Computed values

PtSn₂S₃Se₃ (#156), uniaxial [0001] strain of +2.4%, laterally clamped by DFT-LDA (remark: doubtful: it relaxed to a cell whose proportions differ from the given one's by over 8%) -> energy relative to the unstrained structure 1.535 meV atom⁻¹, axial stress under uniaxial loading (tensile positive) 0.899 GPa
RuMoSi4C6 (P3m1) by DFT (PBEsol) -> DOS within ~0.4 eV of EF 0.299 states/eV per atom, arithmetic mean of the Voigt and Reuss shear moduli 107.9 GPa, aggregate Young's modulus Y (VRH) 278.4 GPa, c11 363.2 GPa, c12 133.2 GPa, c13 140.4 GPa
Li₂TeI₃Br₃ (#8) by MACE-MPA-0+D3(BJ) (machine-learned potential) -> atomic volume 31 Å³ per atom
Mg₃CaSe₄ (#8), pressure: 3 GPa by r2SCAN meta-GGA -> minimum optical phonon frequency ω_min at the Γ point (imaginary modes negative) 64.75 cm⁻¹, orientationally averaged electronic relative permittivity εr,∞ 4.620, zero-frequency electronic refractive index (directional average) 2.149
Ni2NbPO7 (Cm) by MACE-MPA-0 (machine-learned potential) (remark: not the ground state) -> minimum optical phonon frequency ω_min at the Γ point (imaginary modes negative) 95.79 cm⁻¹
HgCd₂Mg₂Te₅ (#160), -2.4% equibiaxial strain in (0001) by HSE06 hybrid DFT -> theoretical band-gap energy 1.3 eV
W₄Al (#87) by PET-MAD-S 1.6 (machine-learned potential) -> minimum optical phonon frequency ω_min at the Γ point (imaginary modes negative) 139.9 cm⁻¹
Ga₂Rh (#140) by DFT (PBEsol) -> bulk elastic modulus 121 GPa